Crystal  Space group  Case  Functional  Remark  Magnetic moment [Bohr magnetons per atom]
CoAl  R-3m  (10-10) surface, 3.9 Å film  revPBE  -  0.44
FeVO4  Cmcm  -  SCAN  not the ground state  0.83